[transition-state theory on r2SCAN+rVV10] OH-terminated α-cristobalite SiO₂(101) with 4.9 OH nm⁻² as single silanols, reaction O-SiH(NMe2)2* + NH3 → O-Si(NH2)(NMe2)2* + H2 (co-reactant's ligand exchange; following O-H* + SiH(NMe2)3 → O-SiH(NMe2)2* + HNMe2; the grafted Si is bonded to one O of the surface), in-plane supercell area of 1.63 nm² (remark: this method missed its lab check on barriers; a higher saddle may lie on the way): log10 of the rate of crossing the barrier in s⁻¹ (from the gas at 1 Torr, per free site, 100 °C) = -10.6, log10 of the rate of crossing the barrier in s⁻¹ (from the gas at 1 Torr, per free site, 200 °C) = -8.1, log10 of the rate of crossing the barrier in s⁻¹ (from the gas at 1 Torr, per free site, 300 °C) = -6.4, log10 of the rate of crossing the barrier in s⁻¹ (from the gas at 1 Torr, per free site, 400 °C) = -5.3, log10 of the rate constant of crossing the barrier in s⁻¹ (from the adsorbed state, 100 °C) = -8.5, log10 of the rate constant of crossing the barrier in s⁻¹ (from the adsorbed state, 200 °C) = -4.4